Computed values

compound  case  theory  remark  ¹⁷O QCC (C_Q) [MHz]  EFG asymmetry parameter η
amorphous InGaZnO4  O atom (bonded to 2 Ga and 1 Zn; 2.88 Å from the defect) at an O vacancy (charge 0; the missing O was bonded to 2 Ga and 1 Zn; nearest metals Ga at 2.3 Å, Zn at 2.7 Å, Ga at 3.1 Å, Ga at 3.2 Å and Zn at 3.5 Å)  DFT (r2SCAN)  such values missed their lab check; a learned potential made the glass; includes a lasting rearrangement of the glass  5.45  0.55